The reaction Co(CO)2* + H2 → CoH(CO)2* + H* (with that H on an atom that held the fragment) on a-SiO₂/O-Co(CO)₂* with 4.1 OH nm⁻², formed via O-H* + CoCp(CO)2 → O-Co(CO)₂* + CpH (in-plane cell area 1.45 nm²) was studied in r2SCAN+rVV10 (remark: one patch of a glass that a learned potential made; other bonds change too; the precursor's own reaction is doubtful; the slab has a lower form), where its d_H-O (new bond, product state) equals 0.98 Å and its d_Co-H (new bond, product state) equals 1.52 Å. The reaction BuSH → SBu* + H* (by S-H scission; BuSH = butanethiol) on hydroxylated (1̄11) surface of monoclinic HfO₂ with terminal and bridging OH coverages of 2.3 and 2.3 nm⁻², respectively (in-plane cell area 1.31 nm²) was studied in r2SCAN+rVV10, where its d_H-O (new bond, product state) equals 1.06 Å and its d_S-Hf (new bond, product state) equals 2.68 Å.